Q: What does r²SCAN give for ZnSc3N2 (P63/mmc)?
A: The energy of the cheapest swap of two unlike atoms is 2.50 eV.

Q: What does r²SCAN give for Mn$_{2}$Pd$_{7}$Au$_{3}$ (Fmmm)?
A: The energy of the cheapest swap of two unlike atoms is -0.05 eV.

Q: What does HSE06 give for AgZn$_{2}$BO$_{4}$ (I$\bar{4}$2m)?
A: The energy of the cheapest swap of two unlike atoms is 1.05 eV.

Q: What does r²SCAN give for MgPd3 (Imm2) (elements: metals)?
A: The energy of the cheapest swap of two unlike atoms is 0.01 eV.

Task: estimate the HSE06 result for CaMg$_{2}$Bi$_{2}$ (P$\bar{3}$m1) (elements: metals).
Answer: energy of the cheapest swap of two unlike atoms 1.31 eV

Q: What does r²SCAN give for Cu2MgSiSe2S2 (C2) (elements: metals)?
A: The energy of the cheapest swap of two unlike atoms is 0.36 eV.

Task: estimate the r²SCAN+rVV10 result for YInTe$_{3}$ (Ama2).
Answer: energy of the cheapest swap of two unlike atoms 1.11 eV

Q: What does r²SCAN give for CuHg$_{2}$InSe$_{4}$ (I$\bar{4}$2m) (elements: metals)?
A: The energy of the cheapest swap of two unlike atoms is 0.12 eV.

Q: What does r²SCAN give for Ag$_{2}$GeO$_{3}$ (P2$_{1}$2$_{1}$2$_{1}$)?
A: The energy of the cheapest swap of two unlike atoms is 3.86 eV.

Q: What does r²SCAN give for Ca2RhSi2 (C2/m)?
A: The energy of the cheapest swap of two unlike atoms is 1.83 eV.

Task: estimate the r²SCAN result for SrRhBi (Pnma) (elements: metals) (remark: another defect is cheaper).
Answer: energy of the cheapest swap of two unlike atoms 1.77 eV

Task: estimate the r²SCAN+rVV10 result for Li$_{3}$AuS$_{2}$ (Ibam).
Answer: energy of the cheapest swap of two unlike atoms 1.07 eV

Q: What does r²SCAN+rVV10 give for Ag$_{2}$CdSnSeS$_{3}$ (Cm)?
A: The energy of the cheapest swap of two unlike atoms is 0.18 eV.

Q: What does r²SCAN give for MgZn$_{2}$P$_{2}$ (P$\bar{3}$m1) (elements: metals)?
A: The energy of the cheapest swap of two unlike atoms is 1.07 eV.

Q: What does r²SCAN give for La2MgNi9 (R3m)?
A: The energy of the cheapest swap of two unlike atoms is 0.14 eV.

Q: What does r²SCAN+rVV10 give for AgIn$_{2}$AsTe$_{2}$ (I$\bar{4}$m2)?
A: The energy of the cheapest swap of two unlike atoms is 0.66 eV.

Task: estimate the r²SCAN result for HfFe (Pm$\bar{3}$m).
Answer: energy of the cheapest swap of two unlike atoms 3.14 eV

Task: estimate the r²SCAN result for NaSbSe$_{2}$ (R$\bar{3}$m).
Answer: energy of the cheapest swap of two unlike atoms -0.13 eV

Q: What does r²SCAN give for AlB2-type ThAl$_{2}$ (remark: another defect is cheaper)?
A: The energy of the cheapest swap of two unlike atoms is 4.74 eV.

Q: What does r²SCAN give for BaSrCuSi (Amm2) (elements: metals)?
A: The energy of the cheapest swap of two unlike atoms is -0.20 eV.

Q: What does r²SCAN give for AgCuHgGeS4 (I-4) (elements: metals)?
A: The energy of the cheapest swap of two unlike atoms is 0.22 eV.

Q: What does r²SCAN give for monoclinic TlSr3N (C2/m)?
A: The energy of the cheapest swap of two unlike atoms is 2.25 eV.

Task: estimate the r²SCAN+rVV10 result for Ag$_{2}$HgGeTe$_{4}$ (I$\bar{4}$).
Answer: energy of the cheapest swap of two unlike atoms 0.14 eV

Q: What does r²SCAN give for TaFePt$_{6}$ (P4/mmm) (elements: metals)?
A: The energy of the cheapest swap of two unlike atoms is -0.35 eV.